Simulation summary

Crystal	Theory	Remark	d_min(Al–Mo), adsorbate Al to surface Mo [Å]	d_min(Cl–Mo), adsorbate Cl to surface Mo [Å]	Al-C bond length of the adsorbed species [Å]	Al-Cl bond length of the adsorbed species [Å]
Al(CH3)2Cl(ads) on Mo(110)	rev-vdW-DF2	some starts fell apart, so it may be short-lived	2.72	2.59	1.99	2.33